When ThCr2Si2-type SrCo2Si2 (space group I4/mmm) (r2SCAN structure) is calculated with r2SCAN with spin–orbit coupling + Boltzmann transport with a constant mean free path (remark: not checked against measurements), the Δρ⊥/ρ0 (orbital, averaged over three axes, Bλ = 100 T·nm) is 0.46 %, the Δρ⊥/ρ0 (orbital, averaged over three axes, Bλ = 1000 T·nm) is 15 %, the orbital contribution to the longitudinal magnetoresistance at Bλ = 100 T nm, averaged over x, y and z is 0.067 % and the orbital contribution to the longitudinal magnetoresistance at Bλ = 1000 T nm, averaged over x, y and z is 1.8 %. When an O atom (bonded to 1 In and 3 Zn; 2.62 Å from the defect) at an O vacancy holding two H (charge +2; as one H on metal and a hydroxyl; the missing O was bonded to 1 Ga and 3 Zn; nearest metals Ga at 1.7 Å, Zn at 2.1 Å, Zn at 2.2 Å, Zn at 2.7 Å and Ga at 3.0 Å) in amorphous In-Ga-Zn oxide (In:Ga:Zn = 1:3:2) is calculated with r²SCAN (remark: not checked against measurements; a learned potential made the glass; includes a lasting rearrangement of the glass; without the cell's charged background, about 0.2 eV higher per unit of positive charge; with the core hole its sign may differ), the ΔEB(O 1s, initial state) with respect to the pristine-film O average is -0.08 eV and the O 1s binding energy shift in the initial-state approximation, relative to the same atom without the defect is 0.64 eV. We ran PBE0-D3(BJ)//ωB97X-D3(BJ) on the gas-phase dissociative electron attachment e⁻ + SiMe3(StBu) → SiMe3 + StBu⁻ (remark: not checked against measurements) and found that its thermochemical threshold at 0 K is 1.80 eV. We ran transition-state theory on r2SCAN+rVV10 on the reaction [C5H13O2Si]* + Ru(tmm)(CO)3 → [C5H13O2Si]Ru(tmm)(CO)2* + CO (Ru(tmm)(CO)3 = tricarbonyl(trimethylenemethane)ruthenium) at a full inhibitor layer of trimethoxy(propyl)silane (bound by Si(nPr)(OMe)3 → SiC5H13O2* + CH2O* + ½ H2; 2.0 per nm²) on clean Mo(110) (surface cell area 1.54 nm², p = 10 Pa) (remark: not checked against measurements; from a constrained structure, not a true saddle; the final products' energy is unknown; with estimated vibrations) and found that its log10 of the net rate per site in s⁻¹ at 150 °C, ignoring competing reactions is -18.2, its log10 of the net rate per site in s⁻¹ at 250 °C, ignoring competing reactions is -15.3 and its log10 of the net rate per site in s⁻¹ at 350 °C, ignoring competing reactions is -13.3. We ran B3LYP-D4/C-PCM with no outer waters on the aqueous species Bi(H2PO4)(H2O)7²⁺ (square antiprismatic, singlet, ligand bound by 1 phosphoryl O, protonated at phosphoryl O ×2; ligand, in any protonation state: phosphate) and found that its bond length from Bi to the ligand's phosphoryl O is 2.355 Å, its shortest bismuth–water bond length is 2.507 Å and its d_max(Bi–OH2) is 2.576 Å. When an extra Cu atom in amorphous SiO2 with one OH group to six Si (charge 0, mean over cells' lowest sites) is calculated with PBEsol on r2SCAN geometries (remark: not checked against measurements; the glass is a bond-switching model), the solution energy with respect to elemental bulk Cu is 3.07 eV and the insertion energy relative to an isolated Cu atom is -1.01 eV. When a full inhibitor layer of trimethoxy(propyl)silane (bound by Si(nPr)(OMe)3 + H* → SiC5H13O2* + CH4O) on model native oxide of Cu: Cu2O(100), bridging OH coverage 5.6 per nm² (1.43 nm² periodic slab, molecular surface concentration 2.1 nm⁻²) is calculated with rev-vdW-DF2//r2SCAN+rVV10 (remark: r2SCAN+rVV10 missed its lab check on layers' densities and losses; this layer may not form), the layer-averaged reaction energy per molecule is -0.66 eV and the reaction energy of putting back the most weakly held molecule is -0.46 eV. We ran r2SCAN+rVV10 on the reaction MoOF4 → MoOF3* + F* (with one of the surface's OH pulled off it and onto the Mo) on amorphous Al2O3 with 7.2 OH/nm² (supercell area of 1.11 nm²) (remark: one patch of a glass that a learned potential made; the slab has a lower form) and found that its Mo-O distance of the bond formed in the reaction, in the product geometry is 1.86 Å and its F-Al distance of the bond formed in the reaction, in the product geometry is 1.67 Å. When Hf0.5Zr0.5O2:Sc (Pca2₁, 6.25% cation-site substitution, 1.56% of O sites vacant for charge balance) (biaxially strained (+2%) (001) film, single Hf15Zr15Sc2O63 SQS, coherent polarization reversal by exchange of the polar and nonpolar spacer layers) is calculated with GGA-PBEsol (remark: the same calculation in r2SCAN+rVV10 missed its lab check; real films switch at far lower fields), the Ec (intrinsic, max. path slope, forward) is 29.6 MV/cm and the backward-switching intrinsic Ec, from the steepest gradient of the energy–polarization path is 24.9 MV/cm. We ran r²SCAN on an O atom (bonded to 1 In, 1 Ga and 2 Zn; to 1 In, 1 Ga and 1 Zn without the defect; 3.55 Å from the defect) at an O vacancy holding one H (charge -1; as H on metal; the missing O was bonded to 2 In and 1 Ga; nearest metals In at 1.7 Å, In at 1.8 Å, In at 2.1 Å, In at 3.0 Å and In at 3.6 Å) in amorphous In-Ga-Zn oxide (In:Ga:Zn = 4:1:1) (remark: such values missed their lab check; a learned potential made the glass; it may ionize in a larger cell; metals trap two of the electrons, and in HSE06 such forms are almost never as stable as charge +1) and found that its ¹⁷O C_Q is 2.58 MHz and its EFG asymmetry parameter η is 0.33. When Hf0.5Zr0.5O2:Gd (Pca2₁, 6.25% cation-site substitution, 1.56% of O sites vacant for charge balance) ((111) thin film, +3% epitaxial strain, one Hf15Zr15Gd2O63 SQS supercell, lowest unconstrained path found for ferroelectric switching of 32 f.u.) is calculated with r2SCAN+rVV10 (remark: not checked against measurements), the transition-state energy for polarization switching, relative to the initial polar state is 12.1 meV per formula unit. When magnesium substituted for titanium at the (011) twin boundary in C54-structured TiSi2 (1 solute atom per 1.13 nm², axes chosen with a < b < c) is calculated with r²SCAN (remark: not checked against measurements; the fracture surfaces are metastable), the change in Griffith work of interfacial separation per solute atom (Rice-Wang, negative if embrittling), solute at the energetically preferred site on either fracture surface is -1.94 eV, the change in work of separation per unit area (solute at its most stable site on either fracture surface) is -0.27 J m⁻² and the free-surface segregation energy ΔE_seg^FS in TiSi2, relative to the solute on a substitutional bulk site, for the most stable site on either fracture surface (negative = segregation favored) is -2.64 eV. We ran r2SCAN-D4//ωB97X-D3(BJ) on the reactant complex of the gas-phase reaction MoO2Br2 + Si(OH)(OSiH3)3 → MoO2(OSi(OSiH3)3)Br + HBr (singlet; second reactant: a molecular model of a lone silanol; surface modeled: silica) (remark: not checked against measurements) and found that its enthalpy at 298 K with respect to the infinitely separated reactants is -40.0 kJ mol⁻¹. When α-Zr (DFT-r2SCAN optimised crystal structure) is calculated with r2SCAN with spin–orbit coupling + Boltzmann transport with a constant mean free path (remark: not checked against measurements), the Δρ⊥/ρ0 (orbital, averaged over three axes, Bλ = 100 T·nm) is 1.1 %, the Δρ⊥/ρ0 (orbital, averaged over three axes, Bλ = 1000 T·nm) is 30 %, the orbital contribution to the longitudinal magnetoresistance at Bλ = 100 T nm, averaged over x, y and z is 0.21 % and the orbital contribution to the longitudinal magnetoresistance at Bλ = 1000 T nm, averaged over x, y and z is 5.4 %. We ran LAK on r2SCAN geometries on a Ga atom (bonded to 5 O; 3.56 Å from the defect) at an O vacancy (charge +2; the missing O was bonded to 1 In, 1 Ga and 2 Zn; nearest metals Ga at 2.0 Å, Zn at 2.1 Å, Zn at 2.2 Å, In at 2.4 Å and Ga at 3.5 Å) in amorphous InGaZnO4 (remark: such values missed their lab check; a learned potential made the glass) and found that its ⁷¹Ga NMR quadrupolar coupling parameter C_Q is -17.3 MHz. We ran DFT-LDA on antipolar orthorhombic (Pbca) Hf0.5Zr0.5O2 with Y on 3.12% of the cation sites, Sc on 3.12% of the cation sites and compensating vacancies on 1.56% of the O sites (stress-free, one quasi-random Hf15Zr15YScO63 cell) (remark: not checked against measurements) and found that its short lattice constant of the pseudocubic cell is 4.979 Å, its bpc (apc ≤ bpc ≤ cpc) is 5.036 Å and its longest pseudocubic axis is 5.195 Å. We ran CCSD(T)//ωB97X-D3(BJ) on the gas-phase dissociation ZrMeF → ZrMe + F (remark: not checked against measurements; a ground state's spin is unsure; spin-contaminated) and found that its BDE at 0 K is 6.62 eV. When tBuCOOH adsorbed on bare TiN(100) (coverage 0.86 per nm², reacted: split into C5H9O2 (on Ti) and H (on Ti), 1 O-H bond opened) is calculated with vdW-DF2 (remark: the same calculation in r2SCAN+rVV10 missed its lab check; other products may be lower), the reactive adsorption energy E_ads vs. gas-phase adsorbate (more negative = stronger binding) is -2.41 eV. When a surface W atom (bonded to 10 W, and to B of the adsorbate; level with the adsorbate-free surface's top heavy atom; one of 3 alike) beside reacted BCl3 (split into BCl (on W) and 2 × Cl (on W)) on bare W(110) (coverage 0.88 per nm²) is calculated with PBEsol ΔSCF on r2SCAN+rVV10 geometries (remark: its lab check passed, but had no case like this; other products may be lower), the W 4f7/2 XPS peak position on a Fermi-referenced binding-energy scale calibrated with one measured line is 31.05 eV and the W 4f7/2 CLS relative to the substrate component is -0.34 eV. We ran HSE06 on r2SCAN+rVV10 geometries on the antipolar Pbca phase of Hf0.25Zr0.75O2 (no applied stress, one SQS realization with cell contents Zr24Hf8O64) (remark: not checked against measurements) and found that its top of the occupied states relative to that of the polar Pca2_1 phase, anion-aligned is -0.13 eV and its conduction band minimum relative to that of the polar Pca21 phase (aligned at the anions) is -0.19 eV. We ran PW6B95-D3(BJ)//ωB97X-D3(BJ) on the gas-phase reaction Al(CH3CH(CH3)O)(CH3)2 + Si(NH2)4 → Al(NHSi(NH2)3)(CH3CH(CH3)O)(CH3) + CH4 (second reactant: a molecular model of an amino group; surface modeled: silicon nitride) (remark: not checked against measurements) and found that its activation enthalpy ΔH‡ at 298 K for the singlet pathway from isolated reactants is 9.6 kJ mol⁻¹. When the reaction O-H* + CoCp2 → O-Co(C5H5)* + CpH (CoCp2 = bis(cyclopentadienyl)cobalt) at a full inhibitor layer of acetic acid (bound by AcOH + OH* → C2H3O2* + H2O; 3.4 per nm²) on amorphous SiO2 with 4.1 OH/nm² (surface cell area 1.45 nm², p = 10 Pa) is calculated with transition-state theory on optB88-vdW//r2SCAN+rVV10 (remark: not checked against measurements; an unconfirmed saddle; one patch of a glass that a learned potential made; the slab has a lower form; with estimated vibrations), the Arrhenius activation energy of the surface reaction starting from the adsorbed state at 250 °C is 1.35 eV, the log10 k_fwd (k_fwd in s⁻¹, adsorbed reactant) at 250 °C is -2.1, the decadic logarithm of the reverse reaction rate constant, k in s⁻¹, at 250 °C is 10.8 and the log10 of the reaction probability at 250 °C is -11.7. When (Al, Ta) co-doped rutile TiO2 with 1 Al and 1 Ta on Ti sites in 8 formula units (lowest-energy config. found, film: (110), biaxial strain: +2%, SG P1, axes: ideal rutile with a ≤ b) is calculated with r2SCAN+rVV10 (remark: not checked against measurements; for one orientation of the dopants; undoped rutile TiO2 comes out much too soft; includes local shifts around the defects), the mean Ti polar displacement ⟨ua⟩ is 0.024 Å, the average polar displacement of Ti along b is 0.046 Å and the average c-axis polar displacement of titanium atoms is 0.045 Å. We ran PBEsol + Boltzmann transport with a constant mean free path on TlBi2 (space group P6/mmm, No. 191) (DFT-r2SCAN optimised crystal structure) (remark: the same calculation in r2SCAN missed its lab check; without dispersion, so weakly bound layers or chains may lie too far apart; the lattice has imaginary phonons at 295 K in one or more functionals) and found that its Hall carrier density at 295 K from the absolute value of the average Hall coefficient is 4.07 ×10²² cm⁻³ and its μH/λ at 295 K (mean free path λ in nm) is 1.46 cm²/Vs. We ran GGA-PBEsol on tetragonal (P42/nmc) Hf0.5Zr0.5O2 with Sn on 18.8% of the cation sites (stress-free, one quasi-random Hf13Zr13Sn6O64 cell) (remark: not checked against measurements; the atoms moved further after the cell was relaxed, which leaves some stress) and found that its calculated band-gap energy (counting any defect levels) is 3.5 eV. We ran DD-r2SCAN on Os at the Ga position in wurtzite GaN (overall spin moment 2 μB when the defect charge is +3, 1 μB when it is +2) (remark: such values missed their lab check) and found that its Eem^vert (e⁻ capture, initial q = +3) is 2.49 eV, its optical ionization energy (vertical) for electron detrapping from charge +2 is 3.61 eV, its vertical optical emission energy, defect to valence band, charge +2 before capture is 0.08 eV and its vertical optical ionization energy, hole to the valence band, initial charge state +3 is 1.20 eV. We ran DD-PBE0 on HSE06 geometries on the O vacancy in polar orthorhombic HfO2 (space group Pca2_1, No. 29) (charge -1, spin 1/2, on the O site with 4 Hf at a mean 2.18 Å, about C1 symmetry, nucleus: Hf with 6 O at 2.10 to 2.22 Å, 3.31 Å from the atom with the most spin) (remark: hardly checked against measurements for such a metal; the electron may be partly the host's own; the orbital term is left out, and may be large; the isotropic part lacks core polarization) and found that its isotropic hyperfine coupling constant of ¹⁷⁷Hf is -18.8 MHz and its dipolar ¹⁷⁷Hf hyperfine coupling constant T (A∥ = a_iso + 2T) is 5.40 MHz. When polar orthorhombic (Pca21) ZrO2 (stress-free, single domain, axis 1 the long one and 3 along the polarization as counted from fluorite) is calculated with HSE (remark: not checked against measurements), the elastic stiffness constant C11 is 355 GPa, the elastic stiffness constant C22 is 405 GPa, the elastic stiffness constant C33 is 398 GPa, the elastic stiffness constant C23 is 131 GPa, the elastic stiffness constant C13 is 101 GPa and the elastic stiffness constant C12 is 136 GPa. We ran harmonic transition-state theory on RPBE//rev-vdW-DF2 on the reaction Ru(C6H6)(tmm)* + O* → Ru(C6H6)* + CH2C(CH2)CH2O* on Ru(0001) (tmm: trimethylenemethane) (remark: only an estimate, as no saddle converged) and found that its base-10 logarithm of the per-site forward rate constant in s⁻¹ at 200 °C and unit coverages is 8.3, its base-10 logarithm of the per-site forward rate constant in s⁻¹ at 300 °C and unit coverages is 8.9, its base-10 logarithm of the per-site forward rate constant in s⁻¹ at 400 °C and unit coverages is 9.4 and its log10 of the reverse reaction rate per site in s⁻¹ at unit coverages and 300 °C is -1.7. When In on Ga's site in α-Ga2O3 (space group R-3c) is calculated with HSE (remark: this charge state isn't settled), the shortest In–O separation, defect charge +2 is 1.97 Å, the distance of the In atom from the lattice site, charge +2 is 0.28 Å, the shortest In–O separation, defect charge +1 is 2.05 Å, the distance of the In atom from the lattice site, charge +1 is 0.09 Å, the shortest In–O separation, defect charge 0 is 2.05 Å and the distance of the In atom from the lattice site, charge 0 is 0.08 Å. When Mo at the Si position in 3C-SiC (space group F-43m, No. 216) (ground-state structure at each charge state q) is calculated with DD-r2SCAN (remark: not checked against measurements), the Ω_rel at q = 0 is 7.7 Å3, the strain derivative of the formation energy in charge state 0 under tensile biaxial strain in the (001) plane is -151 meV/% and the strain coefficient of the formation energy for uniaxial stress along [110], tension positive, charge state q = 0 is -80 meV/%. We ran r²SCAN on the Si vacancy in CaSi (space group Cmcm, No. 63) and found that its relaxation volume in a 192-site supercell is 3.1 Å3 and its separation between the vacancy center and the closest silicon atom is 2.45 Å.